{"formula": "zincblende AlAs", "sg": "F-43m, cubic", "case": "Fe at an interstitial site", "xc": "DD-RSH-CAM", "remark": "this charge state isn't settled", "closest iron–arsenic distance, charge state +2 [Å]": 2.49, "closest iron–aluminum distance, charge state +1 [Å]": 2.56, "closest iron–aluminum distance, charge state 0 [Å]": 2.54}